Computed values

| crystal | system | method | remark | result |
|---|---|---|---|---|
| hydroxylated (101) surface of α-cristobalite SiO$_{2}$ with 4.9 single silanol groups nm⁻² | etch step (*O)2SiF2 + HF(g) + H2O(g) → (*O)SiF3 + *OH + H2O(g) (HF breaking the Si-O back bond, with H2O as the proton's relay; once the site has reacted with 1 HF), surface area of 1.63 nm² per cell | r²SCAN+rVV10 | - | zero-point correction to the co-adsorption energy of both molecules before reaction 0.18 eV; zero-point contribution to the reaction energy with reactants and products both at infinite separation 0.10 eV |
| amorphous InGaZnO$_{4}$ (6.9 OH/nm²) | etch step *In + *OH + HF(g) + H2O(g) → *In-F + H2O(g) + H2O(g) (HF turning OH into H2O, with H2O as the proton's relay, with its F going to In), surface area of 1.16 nm² per cell | r²SCAN+rVV10 | one patch of a glass that a learned potential made; the surface is metastable, as it has a lower form | zero-point correction to the co-adsorption energy of both molecules before reaction 0.18 eV; zero-point contribution to the reaction energy with reactants and products both at infinite separation 0.00 eV |
| F/H-terminated AlN(10$\bar{1}$0) (one F per surface Al, one H per surface N) | etch step *AlF + *N + HF(g) + HF(g) → *AlF-F + *N-H + HF(g) (HF splitting its H-F bond over AlF and N, with a second HF as the proton's relay), simulation cell of 0.93 nm² | r²SCAN+rVV10 | - | zero-point energy correction to the co-adsorption energy of the two reactant molecules 0.15 eV; ZPE contribution to the overall reaction energy (reactants and products both separated) 0.11 eV |
| Ge(110) terminated with one H per outermost Ge atom | etch step (*Ge)GeF3 + HF(g) + NH3(g) → *GeH + GeF4(g) + NH3(g) (HF breaking the last Ge-Ge back bond, with NH3 as the proton's relay; once the site has reacted with 2 HF), surface area of 1.36 nm² per cell | r²SCAN+rVV10 | - | zero-point correction to the co-adsorption energy of both molecules before reaction 0.15 eV; zero-point contribution to the reaction energy with reactants and products both at infinite separation 0.00 eV |